compound  symmetry  case  functional  result
monoclinic InB3NP3  Pm  pressurized to 12 GPa  DFT (r2SCAN)  longest distance from N to its first shell of neighbours 1.559 Å; change in volume -13.30 %
monoclinic C5H8F4N2O  C2/c  under biaxial strain of -0.75% in the (001) plane  r²SCAN+D3(BJ)  longest distance from N to its first shell of neighbours 1.463 Å
C2H5N11O2  P-1  -  HSE06+D3  longest distance from N to its first shell of neighbours 1.349 Å
SnSiN2  Ima2  at 5 GPa  DFT (r2SCAN)  longest distance from N to its first shell of neighbours 1.774 Å; change in volume -3.287 %
C14H10N4O4  P-1  at 1 GPa  HSE06+D3  longest distance from N to its first shell of neighbours 1.333 Å; change in volume -7.068 %
monoclinic SrCaFeN2  C2/m  uniaxial [100] strain of -1.5%  hybrid DFT (HSE06)  longest distance from N to its first shell of neighbours 1.958 Å; mean transverse strain 0.232 %
triclinic C6H5FN2  P-1  pressurized to 1.5 GPa  r²SCAN+D3(BJ)  longest distance from N to its first shell of neighbours 1.431 Å; change in volume -9.014 %
monoclinic C3H6N8O  P2_1/c  pressurized to 4 GPa  r²SCAN+D3(BJ)  longest distance from N to its first shell of neighbours 1.381 Å; change in volume -13.60 %
C6H6N4O2  P-1  at 6 GPa  HSE06+D3  longest distance from N to its first shell of neighbours 1.329 Å; change in volume -17.17 %
monoclinic C10H8BrN3O2  P2_1/m  under biaxial strain of +2% in the (001) plane  r²SCAN+D3(BJ)  longest distance from N to its first shell of neighbours 1.433 Å
C10H4N2S2  P-1  -0.5% biaxial strain in the (010) plane  HSE06+D3  longest distance from N to its first shell of neighbours 1.158 Å
monoclinic ScBN2  C2/m  uniaxial [100] strain of -1%  DFT (r2SCAN)  longest distance from N to its first shell of neighbours 1.565 Å; mean transverse strain 0.415 %
triclinic C5H6N2O5  P-1  pressurized to 3 GPa  rVV10  longest distance from N to its first shell of neighbours 1.047 Å; change in volume -11.79 %
orthorhombic TaNb2N3  Immm  -  DFT (r2SCAN)  longest distance from N to its first shell of neighbours 2.286 Å
C12H16CdN2S8  C2/m  -0.8% biaxial strain in the (010) plane  r²SCAN+D3(BJ)  longest distance from N to its first shell of neighbours 1.341 Å; strain normal to the (010) plane 1.029 %
triclinic CH3F2NOS  P-1  under biaxial strain of -1% in the (100) plane  HSE06+D3  longest distance from N to its first shell of neighbours 1.455 Å; strain normal to the (100) plane 1.015 %